First-principles data

An Al atom (in CH4Al; bonded to H and C, and to 2 Cl of the surface) of reacted AlHMe2 (split into CH4AlCl (with Cl from the slab, on Cl) and CH3 (on Si)) on Cl/Si(100)-(2×1) (1 ML, one Cl per dimer atom) (coverage 0.85 per nm²) was studied in r2SCAN+rVV10 (remark: other products may be lower), where its Al–H bond length equals 1.59 Å, its Al–C bond length equals 1.94 Å, its shortest Al–Cl bond length to the surface equals 2.12 Å, its maximum bond length r_max(Al–Cl_surf) equals 2.50 Å and its height z (z = 0 at the top heavy atom of the adsorbate-free surface) equals 1.7 Å.